We ran DFT-r2SCAN on a neutral arsenic interstitial (Asᵢ) in monoclinic ordered Ga₀.₂₅Al₀.₇₅As (Cm) (supercell of 32 atoms) and found that its net magnetic moment of the simulation cell (spin only) is 1 μ_B and its largest atomic spin magnetic moment is 0.319 μ_B.
We ran LDA+U on Zn substituting for Li in Li2CrF6 (P42/mnm) (1 in 8) and found that its net magnetic moment of the simulation cell (spin only) is 9 μ_B and its largest atomic spin magnetic moment is 2.446 μ_B.
When silver incorporated on the manganese sublattice (Ag_Mn) (7-fold site) in orthorhombic manganese selenide (MnSe) (Pmm2) (substituted fraction x = 1/12) is calculated with WC (remark: doubtful: the moment doesn't fit the electron count, so bands are partly filled on this k-mesh), the net magnetic moment of the simulation cell (spin only) is 4.457 μ_B and the largest atomic spin magnetic moment is 3.975 μ_B.
We ran DFT-PBEsol on a neutral Sn-on-Br antisite (next to 2 Sn) in KSnBr3 (Cmcm) (30-atom cell) (remark: doubtful) and found that its net magnetic moment of the simulation cell (spin only) is 0.500 μ_B and its largest atomic spin magnetic moment is 0.116 μ_B.
When platinum incorporated on the titanium sublattice (Pt_Ti) in cubic Cs₂TlTiCl₆ (Fm-3m) (substituted fraction x = 1/4) is calculated with DFT-PBEsol (remark: doubtful: the cell's symmetry or starting geometry may have kept it from a lower structure), the net magnetic moment of the simulation cell (spin only) is 2 μ_B and the largest atomic spin magnetic moment is 0.642 μ_B.
We ran DFT (LDA) on rhodium incorporated on the copper sublattice (Rh_Cu) in 2H beta-CuCNS (25% Rh-doped) (remark: doubtful) and found that its net magnetic moment of the simulation cell (spin only) is 0.248 μ_B and its largest atomic spin magnetic moment is 0.184 μ_B.
When hafnium incorporated on the niobium sublattice (Hf_Nb) in tetragonal barium iron niobate (Ba₂FeNbO₆) (P4/mmm) (substituted fraction x = 1/4) is calculated with DFT-PBEsol (remark: not the ground state; doubtful), the net magnetic moment of the simulation cell (spin only) is 16.06 μ_B.
When a neutral Se-on-In antisite (next to 4 Se) in CuIn5S4Se4 (P-42m) (28-atom cell) is calculated with DFT (LDA) (remark: doubtful), the net magnetic moment of the simulation cell (spin only) is 0.325 μ_B and the largest atomic spin magnetic moment is 0.090 μ_B.
When niobium incorporated on the selenium sublattice (Nb_Se) (site 1 of 2) in beta-selenium dioxide (substituted fraction x = 1/8) is calculated with MS-B86bl, the net magnetic moment of the simulation cell (spin only) is 1 μ_B and the largest atomic spin magnetic moment is 0.759 μ_B.
When bismuth incorporated on the titanium sublattice (Bi_Ti) (site 1 of 2) in hexagonal barium titanate (substituted fraction x = 1/6) is calculated with BEEF-vdW, the net magnetic moment of the simulation cell (spin only) is 0.961 μ_B and the largest atomic spin magnetic moment is 0.167 μ_B.
We ran DFT-r2SCAN on Ru substituting for Mg in MgO2 (Pa-3) (1 in 8) and found that its net magnetic moment of the simulation cell (spin only) is 2 μ_B and its largest atomic spin magnetic moment is 0.912 μ_B.
When a neutral Al vacancy (next to 1 As and 3 P) in In2Al2P3As (P3m1) (32-atom cell) is calculated with DFT-r2SCAN (remark: doubtful: the moment doesn't fit the electron count, so bands are partly filled on this k-mesh), the net magnetic moment of the simulation cell (spin only) is 1.556 μ_B and the largest atomic spin magnetic moment is 0.296 μ_B.
We ran DFT-r2SCAN on a neutral missing francium atom (V_Fr) in tetragonal FrRb₃Se₂ (P-4m2) (supercell of 24 atoms) and found that its net magnetic moment of the simulation cell (spin only) is 1 μ_B and its largest atomic spin magnetic moment is 0.123 μ_B.
When antimony incorporated on the silicon sublattice (Sb_Si) in tetragonal silicon disulfide (substituted fraction x = 1/8) is calculated with DFT (LDA) (remark: doubtful), the net magnetic moment of the simulation cell (spin only) is 0.021 μ_B and the largest atomic spin magnetic moment is 0.003 μ_B.
When a neutral Cl vacancy in Ba3In2O5Cl2 (I4/mmm) (24-atom cell) is calculated with r2SCAN+D3(BJ)-ATM (remark: doubtful), the net magnetic moment of the simulation cell (spin only) is 0.375 μ_B and the largest atomic spin magnetic moment is 0.015 μ_B.
When cobalt incorporated on the silicon sublattice (Co_Si) (next to 4 Si) in tetragonal ordered Si₀.₅Sn₀.₅ (I-4) (substituted fraction x = 1/15) is calculated with DFT-r2SCAN, the net magnetic moment of the simulation cell (spin only) is 1 μ_B and the largest atomic spin magnetic moment is 0.978 μ_B.
We ran DFT-r2SCAN on a neutral cobalt antisite on the lithium site (Co_Li) in monoclinic lithium cobalt phosphate (LiCoPO₄) (C2/c) (supercell of 42 atoms) and found that its net magnetic moment of the simulation cell (spin only) is 20 μ_B and its largest atomic spin magnetic moment is 2.614 μ_B.
When a neutral missing hydrogen atom (V_H) (site 1 of 2) in monoclinic N₂H₃I₃ (P2₁/m) (supercell of 32 atoms) is calculated with r2SCAN+rVV10, the net magnetic moment of the simulation cell (spin only) is 1 μ_B and the largest atomic spin magnetic moment is 0.547 μ_B.
We ran DFT-PBEsol on cadmium incorporated on the aluminum sublattice (Cd_Al) (site 2 of 2) in monoclinic ordered Sc₀.₅Al₀.₅N (P2/m) (substituted fraction x = 1/6) (remark: doubtful) and found that its net magnetic moment of the simulation cell (spin only) is 0.450 μ_B and its largest atomic spin magnetic moment is 0.063 μ_B.
We ran DFT-HSE06 on a neutral Mn vacancy (site 2 of 2) in LiMnPO5 (P-1) (32-atom cell) (remark: doubtful: a reported test of magnetic order or of stability may not show what is said of it) and found that its net magnetic moment of the simulation cell (spin only) is 1 μ_B.
When rhenium incorporated on the germanium sublattice (Re_Ge) in cristobalite-like germanium diselenide (I-42d) (substituted fraction x = 1/10) is calculated with DFT (LDA), the net magnetic moment of the simulation cell (spin only) is 0.967 μ_B and the largest atomic spin magnetic moment is 0.458 μ_B.
When tellurium incorporated on the arsenic sublattice (Te_As) in monoclinic BaPdAsO₅ (C2/c) (substituted fraction x = 1/4) is calculated with MGGAC (remark: doubtful), the net magnetic moment of the simulation cell (spin only) is 0.332 μ_B and the largest atomic spin magnetic moment is 0.120 μ_B.
We ran DFT-PBEsol on cobalt incorporated on the manganese sublattice (Co_Mn) in tetragonal Rb₃MnH₅ (I4/mcm) (substituted fraction x = 1/4) (remark: not the ground state) and found that its net magnetic moment of the simulation cell (spin only) is 18 μ_B and its largest atomic spin magnetic moment is 3.450 μ_B.
When a neutral scandium antisite on the bismuth site (Sc_Bi) (3-fold site) in monoclinic Ba₃Sc₂Bi₄ (C2/m) (supercell of 27 atoms) is calculated with r2SCAN+rVV10, the net magnetic moment of the simulation cell (spin only) is 4 μ_B and the largest atomic spin magnetic moment is 0.932 μ_B.